elementary step Ta(CH2)* → CH2* + Ta* on an N-terminated ε-TaN(10-11) slab by rev-vdW-DF2 (remark: this method puts whole depositions too far uphill) → energy change of the surface reaction, each species adsorbed on its own 0.36 eV
Al(CH3)2BrCl* → Al(CH3)2Br* + Cl* on D0₂₃-ZrAl3(110), Al-terminated by optB88-vdW//rev-vdW-DF2 (remark: this method puts whole depositions too far uphill) → energy change of the surface reaction, each species adsorbed on its own -0.28 eV
reaction Zr(N(CH3)2)3(Cp)* → Zr(N(CH3)2)2(Cp)* + N(CH3)2* on Si-terminated ZrSi2(021) (axes c < a < b) by optB88-vdW//rev-vdW-DF2 (remark: this method puts whole depositions too far uphill) → energy change of the surface reaction, each species adsorbed on its own -1.91 eV
*HCHO → *CH2 + *O on Ni2Al3(10-11) (Al-terminated) by r2SCAN+rVV10//rev-vdW-DF2 (remark: not checked against measurements) → energy change of the surface reaction, each species adsorbed on its own -1.80 eV
Ru(0001)-(2×2)-O surface (0.25 ML, hcp sites), reaction Si2Cl6 → SiCl3* + SiCl3* (dissociative adsorption; SiCl3 = trichlorosilyl), periodic surface cell, 1.01 nm² by r2SCAN+rVV10 (remark: not checked against measurements) → ΔE_rxn from the separated reactants to the product -3.37 eV
MoBr* dissociation into Mo* and Br* on the Si-terminated (10-11) surface of hexagonal MoSi2 by r2SCAN+rVV10//rev-vdW-DF2 (remark: this method puts whole depositions too far uphill; the surface itself rearranges) → energy change of the surface reaction, each species adsorbed on its own 0.92 eV
H2* dissociation to 2 H* on Mo3Si(110) (Si-terminated, 8.9 Si/nm² precoverage), cell cross-section 1.35 nm^2 by r2SCAN+rVV10//rev-vdW-DF2 (remark: not checked against measurements) → energy change of the surface reaction, each species adsorbed on its own -1.06 eV
amorphous phase of Si2N2O, reaction Si-N + CH3OH → Si-OCH3 + H-N of one molecule with one Si-N bond, attack on Si bonded to 1 O and 3 N, at one 1.73 Å bond chosen for a low-energy TS, the leaving N linking 3 Si with angles of 93° and 156° to that bond by PBE0-D3(BJ) on r2SCAN+rVV10 geometries (remark: the same calculation in r2SCAN+rVV10 missed its lab check on reaction energies; a learned potential made the glass; the attacked bond doesn't fully break) → net reaction energy E_rxn (reference: molecule in vacuum and empty glass matrix, negative values favorable) -0.07 eV
non-crystalline silicon oxycarbide containing 9 atom % C but no H (simulation cell Si42C10O64), reaction Si-C + H2S → Si-SH + H-C of one molecule with one Si-C bond, cleavage of one 2.05 Å bond chosen for a low-lying transition state, between an attacked Si bonded to 2 O and 2 C and a leaving C bonded to 4 Si at 100°, 101° and 113° to the cleaved bond by r2SCAN+rVV10 (remark: this method missed its lab check on reaction energies; the glass is a bond-switching model) → net reaction energy E_rxn (reference: molecule in vacuum and empty glass matrix, negative values favorable) 0.12 eV
β-Si3N4(0001) surface with 6.0 NH2/nm² and 6.0 NH/nm², reaction N-H* + N-Zr(NMe2)3* → (N)2Zr(NMe2)2* + HNMe2 (later ligand exchange; following N-H* + Zr(NMe2)4 → N-Zr(NMe2)3* + HNMe2; the grafted Zr is bonded to one NH and one NH2 of the surface), slab area 1.50 nm² per cell by r2SCAN+rVV10 (remark: not checked against measurements) → ΔE_rxn,sep at the best site found 0.45 eV
amorphous Si40O40N18C10H14 cell representing SiOCN with 11 at.% H, reaction Si-N + H2S → Si-SH + H-N of one molecule with one Si-N bond, at one 1.74 Å bond picked for a low transition state, with the attacked Si bonded to 1 O, 1 N and 2 C, and the leaving N to 1 H and 2 Si at angles of 113° and 121° to the bond by r2SCAN+rVV10 (remark: this method missed its lab check on reaction energies; the glass is a bond-switching model; the attacked bond doesn't fully break) → net reaction energy E_rxn (reference: molecule in vacuum and empty glass matrix, negative values favorable) 0.19 eV
step in which adsorbed N2H4 and adsorbed F react to give adsorbed NH2NH and adsorbed HF on Ir(100) by optB88-vdW//rev-vdW-DF2 (remark: not checked against measurements) → energy change of the surface reaction, each species adsorbed on its own 0.11 eV
the reaction CHCHCHC* → CHCHCH* + C* on Rh(100) by r2SCAN+rVV10//rev-vdW-DF2 (remark: not checked against measurements) → energy change of the surface reaction, each species adsorbed on its own -0.71 eV
H-terminated Ge(110) with one H per top-layer Ge atom, etch step (*Ge)(*GeH)GeBr2 + Br2(g) → (*Ge)GeBr3 + *GeHBr (Br2 breaking the Ge-Ge chain bond; once the site has reacted with 1 HBr), 1.36 nm^2 surface supercell by HSE06-D3(BJ)//r2SCAN+rVV10 (remark: not checked against measurements; other bonds change too) → ΔE from the separated reactants to the product -1.94 eV
amorphous phase of Al2SiO5, reaction Si-O + H2 → Si-H + H-O of one molecule with one Si-O bond, minimum encountered when sampling such bonds by PBE0-D3(BJ) on r2SCAN+rVV10 geometries (remark: the same calculation in r2SCAN+rVV10 missed its lab check on reaction energies; a learned potential made the glass; the search is unsure in glasses with a metal) → net reaction energy E_rxn (reference: molecule in vacuum and empty glass matrix, negative values favorable) 0.31 eV
amorphous phase of Al3O3N, reaction Al-O + NH3 → Al-NH2 + H-O of one molecule with one Al-O bond, one representative scissile bond of 1.98 Å making angles of 88° and 123° at O, first shells: 3 O and 2 N around the attacked Al, 3 Al around the leaving O by PBE0-D3(BJ) on r2SCAN+rVV10 geometries (remark: the same calculation in r2SCAN+rVV10 missed its lab check on reaction energies; a learned potential made the glass; other bonds change too; the search is unsure in glasses with a metal) → net reaction energy E_rxn (reference: molecule in vacuum and empty glass matrix, negative values favorable) 2.17 eV
dissociation of adsorbed AlHF into adsorbed AlF and H on the Al/Ru-terminated RuAl(110) surface by rev-vdW-DF2 (remark: this method puts whole depositions too far uphill) → energy change of the surface reaction, each species adsorbed on its own 0.06 eV
cyclo[CH2CH2CH2CHCH](ads) → cyclo[CH2CH2CHCHCH](ads) + H(ads) on Al/Cu-terminated CuAl(001) (η2 phase, axes b < c < a) by optB88-vdW//rev-vdW-DF2 (remark: not checked against measurements) → energy change of the surface reaction, each species adsorbed on its own 0.19 eV
(110) face of rutile TiO2 without adsorbates, etch step *TiCl + HCl(g) → *TiCl-Cl + H (on 1 O) (HCl splitting its H-Cl bond; once the site has reacted with 1 HCl), 1.15 nm^2 surface supercell by HSE06-D3(BJ)//r2SCAN+rVV10 (remark: not checked against measurements; other bonds change too; sensitive to the slab's thickness) → ΔE from the separated reactants to the product -1.34 eV
adsorbate-free c(4×4)β AlAs(001), reaction H2(g) → H* + H* (dissociative adsorption) at the two atoms of one dimer (bare As and bare As), at the center dimer of a dimer block, 1.28 nm² supercell by rev-vdW-DF2//r2SCAN+rVV10 (remark: not checked against measurements; other bonds change too) → ΔE_rxn from the separated reactants to the product 1.23 eV
reaction RuF* → Ru* + F* on Ru/Si-terminated CsCl-type RuSi(110) precovered with 14.4 Ru per nm², cell cross-section 0.97 nm^2 by RPBE//rev-vdW-DF2 (remark: this method puts whole depositions too far uphill; the surface itself rearranges; the program warned about an electronic state) → energy change of the surface reaction, each species adsorbed on its own 0.20 eV
reaction Hf(CH3)2(NH3)Cp2* → Hf(CH3)2Cp2* + NH3* on Hf/N-terminated HfN(100) by optB88-vdW//rev-vdW-DF2 (remark: this method puts whole depositions too far uphill; an adsorbate's ring lies on the surface, and has nearly left its metal; an adsorbed state has a lower form, perhaps behind a barrier) → energy change of the surface reaction, each species adsorbed on its own 0.68 eV
decomposition of surface-bound CH3F to surface-bound CH3 and fluorine adatom on Co(0001) by r2SCAN+rVV10//rev-vdW-DF2 (remark: not checked against measurements) → energy change of the surface reaction, each species adsorbed on its own -1.65 eV
clean (100) surface of CoO, ligand transfer O* + SF4 → O-SF3* + F*, which hands F to a top Co atom (originally bonded to 5 O), 1.42 nm^2 surface supercell by RPBE//r2SCAN+rVV10 (remark: not checked against measurements; includes a rearrangement of the surface; other bonds change too) → best-site reaction energy, ΔEr, with the separated reactants as the zero of energy -0.66 eV